Computed values

According to r2SCAN+rVV10, BeO(11-20)/PbTe(110) has a work of interfacial separation of 0.36 J/m^2, a d_min (film–substrate) of 3.04 Å and an interface dipole of -0.04 eV.
According to HSE06 + SOC, In0.5Al0.4375Ga0.0625As/InP on InP(001) has a CBO (InP − In0.5Al0.4375Ga0.0625As) of -0.130 eV, a VBO (In0.5Al0.4375Ga0.0625As − InP) of 0.211 eV, a theoretical band gap of In0.5Al0.4375Ga0.0625As of 1.303 eV and a theoretical band gap of InP of 1.384 eV.
At the r2SCAN+rVV10 level, PbSe(110)/Te(10-10) shows a work of interfacial separation of 0.40 J/m^2, a d_min (film–substrate) of 3.43 Å and an interface dipole of 0.39 eV.
At the r2SCAN+rVV10 level, Ag(100)/Sb2S3(100) shows a d_min (film–substrate) of 2.43 Å and an interface dipole of 0.00 eV.
According to r2SCAN+rVV10, NiSi(001)/t-HfO2(001) (remark: this method failed a lab check: work of separation) has a work of interfacial separation of 1.66 J/m^2.
According to r2SCAN+rVV10, Pm-3m FeNi3(110) on Fm-3m MgO(100) (remark: this method failed a lab check: work of separation) has a work of interfacial separation of 1.02 J/m^2.
At the dielectric-dependent PBE0 level, amorphous Sc2Zr2O7 on GaN (remark: a learned potential made the glass) shows a theoretical forbidden gap width of the dielectric of 5.796 eV.
At the DFT-r2SCAN level, crystalline NbTi on amorphous HfO2 with 7 O/nm² between them (remark: a learned potential made the glass) shows a work function of the separated electrode of 4.347 eV and an unrelaxed W_ad of 2.531 J/m^2.
At the r2SCAN+rVV10 level, Hf3Si2(111)/AgLaOS(103) (remark: this method failed a lab check: work of separation) shows a work of interfacial separation of 2.49 J/m^2.
At the r2SCAN+rVV10 level, CrO2(100)/TiO2(100) [P42/mnm] (remark: this method failed a lab check: work of separation) shows a work of interfacial separation of 2.55 J/m^2.
At the r2SCAN+rVV10 level, P4/mmm MnPt(101) on P-31m Ta2N(10-10) shows a work of interfacial separation of 3.78 J/m^2, a d_min (film–substrate) of 2.20 Å and a contact potential difference V_CPD of 0.74 eV.
At the DFT-HSE06 level, cubic GaN(100) with a BP(100) overlayer, coincidence cell 2 (remark: this method missed its lab check) shows a CBO (BP − GaN) of 1.11 eV.